{"formula": "Zn₂SnON₂(116)", "sg": "I4̄m2", "xc": "r²SCAN", "VBM depth below vacuum [eV]": 5.71}
{"formula": "ordered In₀.₂Al₀.₈As", "sg": "I4̄m2", "xc": "r²SCAN+rVV10", "net spin moment [μ_B/atom]": 0.00}
{"formula": "ZnBe₄Te₅", "sg": "I4̄m2", "xc": "r²SCAN+rVV10", "bulk modulus B0 [GPa]": 59}
{"formula": "KNa₃InGa₃BiSb₁₅", "sg": "Pm", "xc": "phonons at Γ and the response to a field (r²SCAN+rVV10)", "ε_static as supplied to AMSET": 17.8, "effective polar phonon energy [meV]": 14}
{"formula": "BaGeAs₂", "sg": "I4̄2d", "case": "temperature: 300", "xc": "HSE06+D3", "4ph share of the total scattering rate of heat-carrying phonons at 300 K (HSE06 phonon BTE) [%]": 13.6, "HSE06 BTE mean free path Λ50 at 50% thermal conductivity accumulation at 300 K [nm]": 6.5}
{"formula": "La3RuN4S", "sg": "Pnma", "case": "(100) surface", "xc": "r²SCAN", "remark": "may be polar", "E_surf [J/m²]": 0.96}
{"formula": "MgHf₂CoNi₂Sb₃", "sg": "I4̄m2", "xc": "Meep, on r²SCAN with the gap of HSE06", "WGP extinction ratio at 365 nm [dB]": 51.6, "365 nm transmittance as a wire-grid polarizer [%]": 60}
{"formula": "InMoO₂", "sg": "R3̄m", "xc": "r²SCAN+U", "net spin moment [μ_B/atom]": 0.00}
{"formula": "Bi₂GaO₆", "sg": "P4₂/mnm", "xc": "r²SCAN", "shear elastic modulus [GPa]": 61, "Young modulus [GPa]": 162}
{"formula": "AlGeSe", "sg": "R3̄m", "case": "temperature: 300", "xc": "Boltzmann equation in r²SCAN+D4", "Tr(κL)/3 at 300 K from DFT (r2SCAN) and the Boltzmann transport equation [W/mK]": 21.31, "smallest principal value of the lattice thermal conductivity tensor at 300 K from r²SCAN with van der Waals interactions [W/mK]": 1.85, "lattice thermal conductivity anisotropy ratio κ_max/κ_min at 300 K (BTE, r2SCAN)": 16.73, "mean phonon Γ/ω (r2SCAN+vdW, 300 K) [%]": 0.6, "wave-like tunneling fraction of the lattice thermal conductivity at 300 K from the Boltzmann transport equation with r2SCAN [%]": 0.00}
{"formula": "OsBeGe(113)", "sg": "Fdd2", "xc": "r²SCAN", "remark": "may be polar", "E_surf [J/m²]": 2.13}
{"formula": "NaCl-type mercury(II) telluride", "xc": "r²SCAN+rVV10", "shear elastic modulus [GPa]": 19, "Young modulus [GPa]": 52, "experiment": "HgTe (F-43m): shear modulus = 14.6 GPa (290 K, Hill average from single-crystal stiffnesses), Young's modulus = 39.4 GPa (290 K, Hill average from single-crystal stiffnesses)"}
{"formula": "W₃Ni₃B₂", "sg": "P6̄2m", "xc": "r²SCAN", "ΔEf [eV atom⁻¹]": -0.15}
{"formula": "WMn3B4", "sg": "Cmc21", "xc": "r²SCAN", "crystallographic density Dx [g/cm3]": 8.96, "energy above the convex hull of competing phases [meV atom⁻¹]": 40, "atomization energy per atom [eV atom⁻¹]": 5.72, "total density of states (TDOS) at EF [per eV per atom]": 0.33}
{"formula": "Ni3In2S2", "sg": "R-3m", "xc": "r²SCAN", "cell volume per atom [A^3/atom]": 16.1}
{"formula": "Ba₂Y₂O₅", "sg": "C2/m", "xc": "r²SCAN", "cell volume per atom [A^3/atom]": 17.4}
{"formula": "Na₂TlW₂Mo₂O₁₂", "sg": "Pmma", "xc": "r²SCAN", "spectral width of the transparent region above the lowest plasmon frequency [eV]": 1.16, "width of the energy window where the principal components of Re ε differ in sign [eV]": 0.00, "C*ab": 39, "L*": 37, "CIE a*": 39, "yellowness (b*)": 0.0}
{"formula": "Bi₂Ge₄Se₇", "sg": "Cm", "xc": "HSE06", "calculated E_gap [eV]": 0.51}
{"formula": "C₂₉H₄", "sg": "P3̄m1", "xc": "r²SCAN+rVV10", "ΔEf [eV atom⁻¹]": -0.03}
{"formula": "BeGeTeO₆", "sg": "P4₂nm", "xc": "G0W0 with spin-orbit coupling", "calculated E_gap [eV]": 4.24}
{"formula": "MgRu2O8", "sg": "P1", "xc": "HSE06 with independent particles, at long wavelengths", "static birefringence Δn (HSE06, IPA)": 1.201, "static refractive index (HSE06, independent-particle approximation)": 2.79}
{"formula": "NaCaAg₄", "sg": "F4̄3m", "xc": "r²SCAN", "ΔEf [eV atom⁻¹]": -0.18}
{"formula": "CaZr₂N₃", "sg": "C2/m", "xc": "r²SCAN", "spectral width of the transparent region above the lowest plasmon frequency [eV]": 0.74, "width of the energy window where the principal components of Re ε differ in sign [eV]": 0.00, "C*ab": 34, "L*": 35, "CIE a*": 14, "yellowness (b*)": -31}
{"formula": "Ca6Sn2NF", "sg": "Fm-3m", "case": "(111) surface", "xc": "r²SCAN", "E_surf [J/m²]": 0.74}